{"formula": "WMoS4", "sg": "Pm", "case": "+2.4% biaxial strain in the (001) plane", "xc": "GGA-PBEsol", "density of states within about 0.4 eV of the Fermi level [states/eV per atom]": 0.317}
{"formula": "Ni₈CoFe₂Pd", "sg": "No. 123", "xc": "GGA-PBE", "density of states within about 0.4 eV of the Fermi level [states/eV per atom]": 1.036, "spin polarisation near the Fermi level [%]": -62.73, "largest spin moment on one atom [μB]": 2.880}
{"formula": "Ni₃CoTi₄Si₄", "sg": "No. 6", "case": "+1% isotropic strain within the (001) plane", "xc": "DFT-LDA", "density of states within about 0.4 eV of the Fermi level [states/eV per atom]": 0.605, "energy relative to the unstrained cell [meV/atom]": 2.735, "mean in-plane stress, positive in tension [GPa]": 3.315}
{"formula": "SnSi₂CGe₂", "sg": "No. 156", "case": "external pressure of 10 GPa", "xc": "GGA-PBEsol", "density of states within about 0.4 eV of the Fermi level [states/eV per atom]": 0.214}
{"formula": "NiPt₈Fe₇", "sg": "No. 65", "xc": "GGA-PBEsol", "density of states within about 0.4 eV of the Fermi level [states/eV per atom]": 0.876, "spin polarisation near the Fermi level [%]": -32.98, "largest spin moment on one atom [μB]": 2.902}
{"formula": "NbHf₃O₈", "sg": "No. 115", "case": "external pressure of 6 GPa", "xc": "r2SCAN meta-GGA", "remark": "doubtful", "density of states within about 0.4 eV of the Fermi level [states/eV per atom]": 0.260}
{"formula": "NbHf₆C₄N₃", "sg": "No. 160", "case": "ε_biax = +2% in the (112̄0) plane, all other strains zero", "xc": "r2SCAN meta-GGA", "density of states within about 0.4 eV of the Fermi level [states/eV per atom]": 0.208, "energy relative to the unstrained cell [meV/atom]": 18.42, "mean in-plane stress, positive in tension [GPa]": 11.72}
{"formula": "Nb3VSe4Te4", "sg": "P3m1", "case": "+2% biaxial strain in the (10-10) plane", "xc": "PBE+D3(BJ)", "density of states within about 0.4 eV of the Fermi level [states/eV per atom]": 0.719, "spin polarisation near the Fermi level [%]": -3.36, "largest spin moment on one atom [μB]": 0.804, "energy relative to the unstrained cell [meV/atom]": 4.711, "mean in-plane stress, positive in tension [GPa]": 1.718}
{"formula": "ordered Si₀.₅Sn₀.₅", "sg": "No. 160", "xc": "GGA-PBEsol", "density of states within about 0.4 eV of the Fermi level [states/eV per atom]": 0.168}
{"formula": "HfVO4", "sg": "I-4m2", "case": "spins ferromagnetic", "xc": "GGA-PBEsol", "remark": "doubtful", "density of states within about 0.4 eV of the Fermi level [states/eV per atom]": 0.440, "spin polarisation near the Fermi level [%]": 91.90}
{"formula": "ordered Ta₀.₂₅Nb₀.₇₅Se₂", "sg": "No. 10", "xc": "GFN1-xTB (tight binding)", "density of states within about 0.4 eV of the Fermi level [states/eV per atom]": 0.909, "shear modulus (Hill average) [GPa]": 16.97, "Young's modulus (Hill average) [GPa]": 46.16}
{"formula": "MoReS3Se", "sg": "Pmm2", "case": "+1.2% shear strain between [001] and [100]", "xc": "PBE+D3(BJ)", "density of states within about 0.4 eV of the Fermi level [states/eV per atom]": 0.428, "energy relative to the unstrained cell [meV/atom]": 0.623, "shear stress [GPa]": 0.936}